Calculated properties

We ran r2SCAN on the Ge3NiZr5 (10-11) surface (P6_3/mcm) (nonmagnetic calculation) (remark: perhaps lowered by a distortion) and found that its surface energy is 1.72 J/m². We ran r2SCAN on the Ag3Ca3Ga8 (011) surface (Immm) and found that its surface energy is 0.95 J/m². We ran r2SCAN on the (100) surface of Ca2CdAs2 (Cm) (remark: may be polar) and found that its surface energy is 0.78 J/m². We ran RPBE on the IrNi3Si8 (110) surface (Pm-3m) (nonmagnetic calculation) and found that its surface energy is 1.05 J/m². When the AlBiCd2O6 (11-2) surface (P2_1/c) is calculated with r²SCAN+rVV10, the surface energy is 1.42 J/m². When the (20-21) surface of CeCuIn (P-62m) is calculated with r2SCAN, the surface energy is 1.06 J/m². When the Sb3Ti4 (611) surface (I-43d) is calculated with r2SCAN, the surface energy is 1.14 J/m². When the BaFe2O5Y (201) surface (Pmma) is calculated with r2SCAN, the surface energy is 0.90 J/m². When the F32Hg7PbRb16 (210) surface (P4/mmm) is calculated with r2SCAN (remark: perhaps lowered by a distortion), the surface energy is 0.24 J/m². We ran r2SCAN on the AlOSc3 (110) surface (Pm-3m) and found that its surface energy is 1.65 J/m². We ran r2SCAN on the MgO3Si post-perovskite (111) surface and found that its surface energy is 1.12 J/m². We ran r2SCAN on the BiO4Sc (22-1) surface (C2/c) and found that its surface energy is 0.81 J/m². When the FeN (111) surface (F-43m) is calculated with r2SCAN (remark: may be polar), the surface energy is 1.68 J/m². When the N2TlY3 (10-11) surface (P6_3/mmc) is calculated with r2SCAN, the surface energy is 1.24 J/m². When the AlBi6O36Y17 (110) surface (P1) is calculated with r2SCAN, the surface energy is 0.96 J/m². We ran r2SCAN on the Fe4Pd (115) surface (Fmmm) and found that its surface energy is 2.01 J/m². We ran r²SCAN+U on the MgMoO12P3Ti (10-14) surface (R3c) and found that its surface energy is 0.73 J/m². When the Mg15Si (10-11) surface (P-6m2) is calculated with r2SCAN, the surface energy is 0.68 J/m². We ran r²SCAN+rVV10 on the PSe2Zr2 (0001) surface (R-3m) and found that its surface energy is 0.19 J/m². We ran r²SCAN+rVV10 on the Ge2ThW (102) surface (Pnma) and found that its surface energy is 1.52 J/m². When the ordered BeSnAs0.5P1.5 (101) surface (C2) is calculated with r2SCAN, the surface energy is 0.98 J/m². We ran r2SCAN on the Al9Co2 (001) surface (P2_1/c) (nonmagnetic calculation) and found that its surface energy is 1.61 J/m². We ran r²SCAN+rVV10 on the AgInMg2Te4 (211) surface (I-42m) and found that its surface energy is 0.52 J/m². When the NOTi3 (11-23) surface (R3c) is calculated with LDA, the surface energy is 2.32 J/m². We ran r2SCAN on the GaGe3La2Pd4 (101) surface (P-4m2) and found that its surface energy is 1.26 J/m². We ran r2SCAN on the (010) surface of Nb3Al (Cmcm) and found that its surface energy is 2.18 J/m². We ran r2SCAN on the (100) surface of CuRhTe4 (P21/c) and found that its surface energy is 0.35 J/m². When the ordered KBr0.5Cl0.5 (10-17) surface (R-3m) is calculated with r2SCAN, the surface energy is 0.23 J/m². When the (110) surface of CuRhSnS4 (P4122) is calculated with r2SCAN, the surface energy is 0.76 J/m². We ran r2SCAN on the B32In15Ir32Sc (11-1) surface (C2/m) and found that its surface energy is 1.41 J/m². We ran r2SCAN on the CuO3Si (001) surface (Pmma) and found that its surface energy is 0.14 J/m². When the (100) surface of CaMgTl (Pnma) is calculated with r²SCAN+rVV10, the surface energy is 0.88 J/m².